crystal	symmetry	method	remark	result
TlNb12Te16	Cm	r2SCAN+rVV10	-	formation energy -0.56 eV/atom
orthorhombic Pr3Pd4Ge4	Immm	r2SCAN	4f moments left out	magnetic moment 0.00 μB/atom